| Formula | Symmetry | System | Functional | Computed E_g [eV] | experiment |
|---|---|---|---|---|---|
| trigonal CGeSi6(11-20) surface | P3m1 | slab thickness = 9.2 Å | GGA-PBE | 0.42 | - |
| rhombohedral CsKSBr3I3 | R3m | - | LDA | 0.31 | - |
| InGaSb2 | P3m1 | (11-20) surface, 11.1 Å film | GGA-PBE | 0.86 | bulk Ga0.5In0.5Sb (alloy, F-43m): band gap 0.34 eV |
| cubic PdTe2(001) surface | Pa-3 | slab thickness = 6.8 Å | GGA-PBEsol | 0.17 | bulk PdTe2 (C6, P-3m1): band gap 0 eV (a metal, no gap) |